| compound | space group | system | theory | remark | result |
|---|---|---|---|---|---|
| Ba2Lu2O5 | Ima2 | - | r2SCAN | - | net magnetic moment μ 0.0 μB per atom |
| La3Ni2Cu3 | Cmcm | interstitial N | r2SCAN | - | binding energy (BE) of one additional N atom 1.59 eV; relaxation volume of one N interstitial 0.3 Å³; change in total magnetic moment of the cell on adding one N atom 0.00 μB |
| NbSi15B8P8 | C2 | (20-3) surface | r2SCAN | may be polar | surface energy 1.7 J/m2 |
| ordered MoTe1.5Se0.5 | P-6m2 | - | r2SCAN+rVV10 | - | volumetric mass density 7.44 g/cm³; signed distance to the hull of all other phases (positive above) 23 meV per atom; E_coh 4.10 eV atom⁻¹ |
| Gd3SbO7 | Cmcm | - | r2SCAN | - | bulk elastic modulus 165 GPa |
| Ca7YF16 | Fm-3m | - | PBE0 | - | maximum magnetic moment on an individual atom 0.30 μB; magnetization 0.00 T; energy by which FM order is favored over the best competing order -1 meV per magnetic atom |
| Cd15ReO8Te8 | C2 | - | r2SCAN | the magnetic order is undecided | maximum magnetic moment on an individual atom 0.66 μB; magnetization 0.03 T; magnitude of the spin polarization at the Fermi level 21 %; energy by which FM order is favored over the best competing order 3 meV per magnetic atom |
| NbRh4In3 | I4/mmm | - | r2SCAN | - | volume 16 Å3/atom |